{"compound": "InGaZnO4 in the amorphous state", "system": "O atom (bonded to 1 In and 2 Zn; to 1 In and 3 Zn without the defect; 3.69 Å from the defect) at an O vacancy (charge +2; the missing O was bonded to 1 In, 1 Ga and 1 Zn; nearest metals In at 1.7 Å, Zn at 2.1 Å, Zn at 3.0 Å, Ga at 3.1 Å and Ga at 3.4 Å)", "method": "LAK on r²SCAN geometries", "remark": "such values missed their lab check; a learned potential made the glass; includes a lasting rearrangement of the glass", "¹⁷O quadrupole coupling C_Q (eQV_zz/h) [MHz]": 2.90}